Within rev-vdW-DF2//r²SCAN+rVV10, the reaction Hf(tfac)* + Cl* + Htfac(g) → Hf(tfac)2* + HCl(g) (tfac = trifluoroacetylacetonate) at a top Hf atom (originally bonded to 4 O and 3 Cl) on chlorinated monoclinic HfO2(-111), with 9.2 Cl per nm² (1.31 nm² cell) (remark: not checked against measurements; includes the strain of a crowded layer; may include a rearrangement of the surface) is found to have a reaction energy of the ligand's uptake of -0.26 eV. Within rev-vdW-DF2//r²SCAN+rVV10, the reaction Al* + F* + CH4(g) → Al(CH3)* + HF(g) at a top Al atom (originally bonded to 2 O and 2 F) on amorphous Al2O3 (7.2 F nm⁻²) (1.11 nm² cell) (remark: not checked against measurements; one patch of a glass that a learned potential made; the surface is metastable, as it has a lower form) is found to have a reaction energy of the ligand's uptake of 1.79 eV. Within ωB97M-V//r²SCAN+rVV10, the reaction Al* + F* + Ga(NMe2)3(g) → Al(NMe2)* + GaF(NMe2)2(g) at a top Al atom (originally bonded to 5 F) on (11-20)-oriented α-AlF3 (1.39 nm² cell) (remark: not checked against measurements) is found to have a reaction energy of the ligand's uptake of -0.10 eV.